crystal	symmetry	case	method	remark	DOS near EF (about ±0.4 eV) [states/eV per atom]
MoZrS₄	P6̄m2	Zr_{Mo}⁰ center, 24 atoms/cell	PBE	doubtful: the average over energy may be far from the value at the Fermi level itself, and can even change the other way	0.381